- KPtAs [P63/mmc, #194]: r2SCAN calculated bandgap 0.00 eV
- LiZn14Ge16AsO48 [R3, #146], spin polarisation off: r2SCANh calculated bandgap 3.29 eV
- InGaAsP [R3m, #160]: HSE06 with spin-orbit coupling calculated bandgap 0.59 eV
- Hf6C2N3 [P-31m, #162]: PBEsol calculated bandgap 0.00 eV